BaYCuFeO5 (space group P4mm) by r2SCAN+U => G 65 GPa, E 166 GPa
ThPH (space group P6₃/mmc, No. 194) by LDA => G 79 GPa, E 196 GPa
Sr₂RhO₅ (space group Pna2₁, No. 33) by r2SCAN => G 48 GPa, E 124 GPa
K₃As (space group P6₃/mmc, No. 194) by r2SCAN+rVV10 => G 8 GPa, E 20 GPa